Computed values

formula; symmetry; system; functional; remark; result
monoclinic Al₃AsSb₂; Cm, No. 8; -; PET-MAD-S 1.6 (machine-learned potential); -; volume 22.1 Å3/atom
rhombohedral Ga₅P₂BiSb₂; R3m, No. 160; -; r2SCAN meta-GGA; -; heat of formation -0.21 eV/atom
tetragonal TaZr₄C₅; I4/m, No. 87; -; DFT (PBEsol); -; lowest Γ-point phonon frequency excluding acoustic modes (imaginary reported as negative) 152.7 cm^-1
orthorhombic GaInPSb; P222₁, No. 17; +3% biaxial strain parallel to (001); DFT (PBEsol); -; volume 27.6 Å3/atom
Sr2CoCuP2; P-6m2; -; LAK; doubtful: it includes the strain energy of another functional's geometry; heat of formation -0.67 eV/atom
LiAgCrO4; I-4; +1.2% uniaxial strain along [001]; DFT-LDA; -; volume 13.6 Å3/atom
orthorhombic Pt₂Co₂Hf₃Si₅; Pmm2, No. 25; -; r2SCAN meta-GGA; -; volume 16.5 Å3/atom
tetragonal Zn₄Ag₄Li; I4/mmm, No. 139; -; r2SCAN meta-GGA; -; "density of states within about 0.2 eV of the Fermi energy 0.245 states/eV per atom; isotropic shear modulus μ (Hill approximation) 28.30 GPa; Hill-averaged Young's modulus 76.84 GPa; elastic stiffness constant C11 140.4 GPa; elastic stiffness constant C12 41.19 GPa; elastic stiffness constant C13 83.43 GPa"
rhombohedral Mn₂Cu₂NiO₆; R3, No. 146; -; HSE06 hybrid DFT; -; "harmonic average of the effective mass of holes over crystal directions 1.346 m_0; largest local magnetic moment (spin contribution) 3.140 Bohr magnetons"
CSe2; P42/mnm; at 0.5 GPa; rVV10; -; volume 27.8 Å3/atom
hexagonal Fe₅Sc; P6/mmm, No. 191; +1.5% [1-100]/[11-20] shear strain; MACE-MPA-0 (machine-learned potential); -; "ΔE vs. the undeformed cell 0.727 meV atom⁻¹; shearing stress 1.142 GPa"
tetragonal Al₆Tl₄TiHf; I-42m, No. 121; -; rev-vdW-DF2; -; density of states within about 0.4 eV of the Fermi energy 0.456 states/eV per atom